DFT results

compound & space group & theory & ferroelectric double-well depth [meV per atom] & polarisation reversal barrier [meV per atom] \\
\hline
K2TiOF4 & P4mm & r²SCAN+rVV10, an upper bound & 1.7 & 1.7 \\